r2SCAN+rVV10//rev-vdW-DF2 predicts that the dissociation step H2(a) → 2 H(a) over Mo(321) with an adlayer of 3.6 N(CH3)2 per nm² (A = 1.11 nm²) (remark: the same calculation in rev-vdW-DF2 missed its lab check on clean surfaces' barriers) has a reverse activation barrier from the separately adsorbed products of 1.54 eV, an energy of the transition state relative to the gas-phase reactant of -0.41 eV and an energy of the transition state less that on the clean surface, both relative to the gas of 0.15 eV.
RPBE//rev-vdW-DF2 gives the loss of one H atom from adsorbed H2O to the Ru(0001) surface, leaving OH* and H*, at a CH3 precoverage of 6.9 per nm² (A = 1.02 nm²) a reverse activation barrier from the separately adsorbed products of 0.78 eV and an energy of the transition state less that on the clean surface, both relative to the gas of 0.08 eV.